[r2SCAN meta-GGA] Si, substitutional S impurity neighboring O at an interstitial site, charge +2, Cs symmetry, local vibrational mode: the 2nd highest of 2, mainly a stretch of Si-O: isotopic shift in harmonic frequency when the defect's ¹⁶O is replaced by ¹⁸O = -3.8 1/cm
[r2SCAN meta-GGA] 4H-SiC (P6_3mc), B dopant on a C site neighboring an O dopant on a C site, 4H polytype, charge +1, Cs symmetry, local vibrational mode: the only one, mainly a stretch of Si-B (remark: may lie within the host's longitudinal optical band): isotopic shift Δν in the harmonic approximation (¹⁰B relative to ¹¹B at the B atom of the defect) = 33.5 1/cm, ²⁸Si→³⁰Si isotope shift of the harmonic frequency for one Si atom 1.85 Å from the defect's B = -4.2 1/cm
[r2SCAN meta-GGA] monoclinic HfO2 (P21/c), Ta on Hf's site next to interstitial H, charge 0, C1 symmetry, local vibrational mode: the 2nd highest of 3: H→D isotope shift of the defect's harmonic vibrational frequency = -348.9 1/cm, ν(H)/ν(D) (harmonic, H → D at the defect) = 1.373